{"compound": "NaAgZnS₂", "space_group": "P3m1", "method": "DFT-HSE06", "electron band mass [mₑ]": 0.19}
{"compound": "Cs₃AgAuI", "space_group": "I4/mmm", "method": "AM05", "electron band mass [mₑ]": 0.32}
{"compound": "NaGaSSe", "space_group": "I2₁2₁2₁", "method": "DFT-r2SCAN", "electron band mass [mₑ]": 0.27}
{"compound": "NaCu₂PSe₄", "space_group": "I4̄2m", "method": "DFT-r2SCAN", "electron band mass [mₑ]": 0.19}
{"compound": "Cu3VS3Te", "space_group": "R3m", "method": "LDA+U", "remark": "doubtful", "electron band mass [mₑ]": 1.78}
{"compound": "SnGe₄S₂Se₃", "space_group": "R3m", "method": "DFT (LDA)", "remark": "doubtful: the gap is so narrow that the bands may be inverted", "electron band mass [mₑ]": 0.12}
{"compound": "AlGe3C3N", "space_group": "Pm", "method": "mBJ", "electron band mass [mₑ]": 0.43}
{"compound": "Si5Sn", "space_group": "P3m1", "method": "DFT-HSE06", "electron band mass [mₑ]": 0.28}